Simulation summary

- a-In-Ga-O (cation ratio In:Ga = 1:5), O atom (neighbours Ga at 1.86 Å (which has 3 O), Ga at 1.86 Å (4 O), Ga at 2.18 Å (4 O); 2.16 Å from the defect) at an O vacancy (charge +1; the missing O was bonded to 3 Ga; nearest metals Ga at 1.2 Å, Ga at 1.8 Å, Ga at 3.3 Å, Ga at 3.6 Å and Ga at 3.6 Å): HSE06 on r²SCAN geometries (remark: a learned potential made the glass; this form is never the stable one in HSE06) net s spin on the atom (in its PAW sphere) 0.026 electrons, net p spin on the atom (in its PAW sphere) 0.085 electrons
- amorphous In-Ga oxide (In:Ga = 3:1), O atom (neighbours Ga at 1.89 Å (which has 3 O), In at 2.21 Å (5 O), In at 2.29 Å (6 O), In at 2.37 Å (6 O); 2.66 Å from the defect) at an O vacancy (charge +1; the missing O was bonded to 3 In and 1 Ga; nearest metals Ga at 1.9 Å, In at 2.1 Å, In at 2.4 Å, In at 2.5 Å and In at 3.7 Å): r²SCAN (remark: a learned potential made the glass; this form is never the stable one in HSE06) net s spin on the atom (in its PAW sphere) 0.006 electrons, net p spin on the atom (in its PAW sphere) 0.055 electrons
- reduced-density amorphous InGaZnO4 (ρ = 4.75 g cm⁻³), In atom (neighbours O at 2.09, 2.09, 2.14, 2.16 and 2.52 Å; nearest metal Ga at 3.12 Å; 2.36 Å from the defect) at an O vacancy holding one H (charge 0; as H on metal; the missing O was bonded to 2 In and 1 Ga; nearest metals Ga at 1.8 Å, In at 2.2 Å, In at 2.4 Å, Ga at 3.3 Å and Zn at 3.3 Å): LAK on r²SCAN geometries (remark: a learned potential made the glass; it may ionize in a larger cell; this form is never the stable one in HSE06) net s spin on the atom (in its PAW sphere) 0.024 electrons, net p spin on the atom (in its PAW sphere) 0.007 electrons, net d spin on the atom (in its PAW sphere) 0.002 electrons
- amorphous InGaZnO_x (In/Ga/Zn molar ratio 1/1/2), Ga atom (neighbours O at 1.81, 1.83 and 1.89 Å; nearest metal Zn at 2.72 Å; 2.3 Å from the defect) with the most spin in its sphere at an O vacancy (charge +1; the missing O was bonded to 1 In, 1 Ga and 2 Zn; nearest metals Zn at 2.2 Å, Ga at 2.3 Å, In at 2.5 Å, Zn at 2.7 Å and Zn at 2.9 Å): HSE06 on r²SCAN geometries (remark: a learned potential made the glass; this form is never the stable one in HSE06) net s spin on the atom (in its PAW sphere) 0.088 electrons, net p spin on the atom (in its PAW sphere) 0.101 electrons, net d spin on the atom (in its PAW sphere) 0.012 electrons